Compound & Symmetry & Case & Functional & Remark & Result \\
\hline
Co_3 on ML 1T-PtSe2 & - & - & r2SCAN+rVV10 & this method missed its lab check; reactions weren't searched for, so a lower one may exist & energy difference E(surface bonds broken) − E(lowest intact form) -3.78 eV \\
amorphous oxide with a metal composition of In:Ga:Zn = 5:1:3 & - & In atom (with a share of the trapped electrons; neighbours O at 2.10, 2.11, 2.28 and 2.30 Å; nearest metal In at 2.80 Å; 2.7 Å from the defect) at interstitial H (charge -1; as a hydroxyl; nearest metals Ga at 2.4 Å, Ga at 2.6 Å, Zn at 2.6 Å, In at 2.7 Å and In at 2.8 Å) & HSE06 on r2SCAN geometries & such values missed their lab check, which had only other elements; a learned potential made the glass; it may ionize in a larger cell; metals trap two of the electrons, and in HSE06 such forms are almost never as stable as charge +1; includes a lasting rearrangement of the glass & ¹¹⁵In nuclear quadrupole coupling constant (C_Q) 297 MHz; asymmetry parameter η of the electric field gradient tensor 0.30 \\
tetragonal (P42/nmc) Hf0.5Zr0.5O2 with Gd on 6.25% of the cation sites and compensating vacancies on 1.56% of the O sites & - & clamped to the polar phase's (111) plane at -1% biaxial strain, in its own lowest orientation, one quasi-random Hf15Zr15Gd2O63 cell & r²SCAN & not checked against measurements; the tetragonal cell is distorted, and is tetragonal only on average & one third of the trace of the optical dielectric tensor 4.84 \\
molybdenite (MoS2) & P6_3/mmc & indium-on-molybdenum substitution (InMo) & DD-RSH-CAM & a lower state may be missing; this method missed its lab check & highest stable charge state 0.00 e \\
Si dangling bond (two Si and one O back bonds) near the interface of HfO2 on Si(001) with a SiO2 interlayer & - & 0.6 Å into the Si from interface 1, the upper (001) face of Si against SiO2, total charge 0, reaction: Si• + H2 → Si-H + H & HSE06 + transition-state theory with a kT/h prefactor & one path at one site in one model; the released atom ends up bonded, not free; this method missed its lab check & log₁₀ of the forward reaction rate (s⁻¹) including zero-point energy at 125 °C -0.9; log₁₀ of the forward reaction rate (s⁻¹) including zero-point energy at 400 °C 5.0; log10 k_r (s⁻¹, ZPE-corrected, T = 125 °C) 5.5; log10 k_r (s⁻¹, ZPE-corrected, T = 400 °C) 8.8 \\
Ni at the coincidence interface of Ru(0001) with β-Si3N4(0001) & - & substituting on the most compressed Ru site, one solute atom per 1.58 nm², matched at 25:3 surface cells, rotated by 30°, Si3N4 strained by 2.6% and 2.6% & r²SCAN & not checked against measurements; an idealized interface, with no sites tried inside the Si3N4 & energy of the segregated solute minus that of the solute on a substitutional site in bulk Ru -0.39 eV \\
near-interface trivalent germanium (two Ge back bonds, one O back bond), SiO2 on Ge(001) & - & 0.6 Å into the Ge from interface 1, total charge 0, reaction: Ge• + H2 → Ge-H + H & r²SCAN & one path at one site in one model; the released atom ends up bonded, not free; only H's modes are counted; not checked against measurements & forward-barrier shift from zero-point motion with hydrogen -0.099 eV; ZPE correction to the forward barrier (D) -0.070 eV; ΔZPE of the reverse barrier with hydrogen -0.120 eV; zero-point energy correction to the reverse barrier for deuterium -0.085 eV; ΔZPE of reaction for H 0.021 eV; ΔZPE of reaction for D 0.015 eV \\
clean Cu(111) & - & reaction HfCp(NMe2)3 → C11H22HfN3* + H* (by C-H scission; HfCp(NMe2)3 = (cyclopentadienyl)tris(dimethylamido)hafnium) at a full inhibitor layer of butanethiol (bound by BuSH → C4H9S* + ½ H2; 6.1 per nm²), less one molecule per cell,, 1.48 nm² periodic slab model & r2SCAN+rVV10 & not checked against measurements; a surface atom is drawn up, over an unknown barrier; an unconfirmed saddle & apparent barrier (transition state vs. separated reactants) 2.12 eV; activation barrier relative to the adsorbed state 2.89 eV; transition-state energy difference between the inhibited and uninhibited surfaces (inhibited − uninhibited, each at its best site) 2.76 eV \\
alpha-quartz SiO2 & P3221 & N on O's site next to interstitial H, charge +1, C1 symmetry, atom: the defect's H, with 1 N as neighbours & r²SCAN & - & largest eigenvalue of the on-site force-constant matrix (all other atoms held fixed) 38.4 eV/Å²; self-force constant along the middle principal axis with the rest of the lattice frozen 4.62 eV/Å²; smallest eigenvalue of the on-site force-constant matrix with all other atoms held fixed 0.78 eV/Å²; harmonic zero-point energy difference (H minus D) 83 meV \\
monoclinic Hf0.5Zr0.5O2, space group P21/c, with Ti substituted on 6.25% of the cation sublattice & - & lattice-matched to the polar phase's (111) plane under 0% biaxial strain, own minimum-energy orientation, cation disorder from a single Hf15Zr15Ti2O64 SQS & DFT-LDA & not checked against measurements; the monoclinic phase is strongly distorted & min(a_pc, b_pc, c_pc) 5.012 Å; intermediate pseudocubic lattice constant 5.118 Å; longest pseudocubic lattice constant 5.328 Å \\
product complex of the vapor-phase ligand redistribution AlCl3 + Zn(C2H5)2 → Al(C2H5)Cl2 + Zn(C2H5)Cl & - & in the singlet electronic state & ωB97X-D3(BJ) & - & molar entropy at 298 K and 1 bar referenced to the isolated reactants -157.2 J/(mol K); additional inter-reactant Cl–Zn bond distance 2.35 Å; bond order (Mayer) of the additional Cl···Zn bonding interaction between the reactants 0.53; Hirshfeld partial charge summed over the first reactant's atoms -0.12 e \\
Re-doped Σ13 (431)[-111] symmetric tilt grain boundary in bcc Mo & - & replacing the least crowded molybdenum atom, one solute atom for every 1.01 nm² & r²SCAN & this method missed its lab check & energy of the segregated solute minus that of the solute on a substitutional site in bulk Mo 0.11 eV \\